* wurtzite aluminum nitride, As(Al), charge +1, spin 1/2, about Cs symmetry, nucleus: As with 4 N at 1.92 to 2.04 Å, part of the defect, 2.04 Å from the atom with the most spin: HSE (remark: this charge is never the stable one) atomic spin population (Voronoi partitioning) 0.201 electrons, site-projected net spin of s character (PAW sphere) 0.216 electrons, atomic p spin population ρp (PAW sphere) -0.022 electrons
* ordered Hf₀.₅Zr₀.₅O₂ (space group Pc), Fe(Hf), polar orthorhombic phase, Hf and Zr in alternate (001) planes, charge 0, spin 3, about C1 symmetry, nucleus: O with 2 Zr at 2.02 to 2.15 Å and 1 Fe at 2.03 Å, 2.03 Å from the atom with the most spin: r2SCAN on HSE06 geometries (remark: a lower, rearranged state exists) atomic spin population (Voronoi partitioning) 0.141 electrons
* 4H-silicon carbide (space group P6₃mc), Oᵢ, 4H polytype, charge -1, spin 1/2, about Cs symmetry, nucleus: Si with 1 O at 1.63 Å and 3 C at 1.86 to 1.88 Å, with the most spin: HSE (remark: this charge is never the stable one; probably depends on the cell's size) atomic spin population (Voronoi partitioning) 0.192 electrons, site-projected net spin of s character (PAW sphere) 0.013 electrons, atomic p spin population ρp (PAW sphere) 0.050 electrons, d-projected spin magnetization within the atom's PAW sphere 0.021 electrons
* alpha-quartz silica (space group P3₂21), C(O)-C(O), charge +1, spin 1/2, about C1 symmetry, nucleus: Si with 3 O at 1.60 to 1.61 Å and 1 C at 1.87 Å, 1.87 Å from the atom with the most spin: HSE (remark: this charge is never the stable one) atomic spin population (Voronoi partitioning) 0.029 electrons, site-projected net spin of s character (PAW sphere) 0.004 electrons, atomic p spin population ρp (PAW sphere) 0.009 electrons, d-projected spin magnetization within the atom's PAW sphere 0.006 electrons
* monoclinic hafnium oxide (space group P2₁/c), Va(O)-Mg(Hf), charge -1, spin 1/2, on the O site with 3 Hf at a mean 2.08 Å, about C1 symmetry, nucleus: Hf with 6 O at 2.04 to 2.23 Å, 3.39 Å from the atom with the most spin: r2SCAN on HSE06 geometries atomic spin population (Voronoi partitioning) 0.242 electrons
* diamond cubic silicon, Fᵢ-Au(Si), charge -1, spin 1/2, about Cs symmetry, nucleus: Si with 4 Si at 2.36 Å, 3.8 Å from the atom with the most spin, mean of 2 alike: PBEsol on HSE06 geometries (remark: a mean over unlike nuclei or directions; sensitive to the k-mesh) atomic spin population (Voronoi partitioning) 0.016 electrons
* β-silicon nitride, Va(N)-C(Si), charge 0, spin 1/2, on the N site with 3 Si at a mean 1.73 Å, about Cs symmetry, nucleus: Si with 4 N at 1.72 to 1.76 Å, 2.83 Å from the atom with the most spin, mean of 2 alike: r2SCAN on HSE06 geometries atomic spin population (Voronoi partitioning) 0.018 electrons
* Si2N2O (space group Cmc21), N on O's site next to a vacancy of O, charge +2, spin 1/2, about Cs symmetry, nucleus: Si with 1 O at 1.62 Å and 3 N at 1.71 to 1.73 Å, 3.88 Å from the atom with the most spin, mean of 2 alike: DD-PBE0 on HSE06 geometries atomic spin population (Voronoi partitioning) 0.000 electrons
* diamond-cubic Ge (space group Fd-3m), vacancy of Ge next to interstitial O, at the measured lattice, charge -1, spin 1/2, about Cs symmetry, nucleus: Ge with 3 Ge at 2.46 to 2.55 Å, 3.19 Å from the atom with the most spin: PBEsol on HSE06 geometries (remark: probably depends on the cell's size; sensitive to the k-mesh) atomic spin population (Voronoi partitioning) 0.119 electrons
* hexagonal La2O3 (space group P-3m1), vacancy of O next to a vacancy of O, charge -2, spin 1, on the O site with 6 La at a mean 2.73 Å and the O site with 4 La at a mean 2.39 Å, about Cs symmetry, nucleus: La with 5 O at 2.35 to 2.88 Å, 3.81 Å from the atom with the most spin, mean of 2 alike: PBEsol on HSE06 geometries atomic spin population (Voronoi partitioning) 0.165 electrons
* wurtzite gallium nitride (space group P6₃mc), Fᵢ-Fᵢ, charge -1, spin 1/2, about Cs symmetry, nucleus: Ga with 4 N at 1.90 to 1.97 Å, 1.9 Å from the atom with the most spin, mean of 2 alike: HSE atomic spin population (Voronoi partitioning) -0.008 electrons, site-projected net spin of s character (PAW sphere) -0.005 electrons, atomic p spin population ρp (PAW sphere) -0.012 electrons, d-projected spin magnetization within the atom's PAW sphere 0.005 electrons
* zinc-blende Si₀.₅Ge₀.₅ (space group F-43m), Bᵢ, an ordered alloy, charge 0, spin 1/2, about Cs symmetry, nucleus: Si with 4 Ge at 2.40 to 2.46 Å, 5.85 Å from the atom with the most spin: r2SCAN on HSE06 geometries (remark: this charge is never the stable one) atomic spin population (Voronoi partitioning) 0.042 electrons